DFT results

[GGA-PBE] ordered CsSn2Cl2.5Br2.5 (space group Cm), -1.2% [100] uniaxial strain: calculated E_gap = 2.90 eV